Calculated properties

r2SCAN meta-GGA predicts that a Si dangling bond (backed by three Si, a centre of the Pb family) near the interface of SiO2/Si(001) interface (model 3) (0.9 Å into the Si from interface 1, total charge 0, reaction: Si-H + HF → Si-F + H2) (remark: one path at one site in one model; not checked against measurements) has a ΔEIS relative to a lone neutral passivated DB and HF gas of -0.33 eV, a transition-state energy relative to the isolated neutral passivated site and gas-phase HF of 1.20 eV and an asymptotic reaction energy (separated reactants to separated products) of -0.97 eV.